Calculated properties

mTASK gives Sn<sub>3</sub>Pd<sub>4</sub>ScBa<sub>2</sub> (space group P-4m2) a density of states within about 0.4 eV of the Fermi level of 0.537 states/eV per atom.
r2SCAN+D3(BJ) gives AgCuCl<sub>8</sub> (space group C2) a density of states within about 0.4 eV of the Fermi level of 0.432 states/eV per atom.